According to scalar-relativistic ωB97M-V, the Tc–Rh pair (neutral atoms, isolated) (b = 0 trajectory on the lowest electronic state found, as a function of relative translational energy) (remark: not checked against measurements) has a turning-point distance for a collision energy of 1 eV of 1.757 Å, a turning-point distance for a collision energy of 3 eV of 1.667 Å, a turning-point distance for a collision energy of 10 eV of 1.516 Å, a turning-point distance for a collision energy of 30 eV of 1.343 Å, a turning-point distance for a collision energy of 100 eV of 1.121 Å and a turning-point distance for a collision energy of 300 eV of 0.908 Å.
According to r2SCAN+rVV10, wurtzite AlN with Lu on 16.7% of the cation sites ((0001) film at +2% biaxial strain, one quasi-random Al40Lu8N48 cell) has a cell volume normalised by the number of cation sites of 22.98 Å³, a c-to-a ratio of 1.516, a mean u parameter of 0.3945 and an average in-plane normal stress, (σ1 + σ2)/2, tension positive of 7.0 GPa.